Simulation summary

According to r²SCAN, a Ga atom (bonded to 5 O at 1.86 to 2.09 Å) in amorphous InGaZnO4 of low density (5.24 g/cm³) (defect-free, quenched sample 3) (remark: such values missed their lab check; a learned potential made the glass) has a C_Q(⁷¹Ga) of -10.2 MHz and an EFG asymmetry parameter η of 0.83.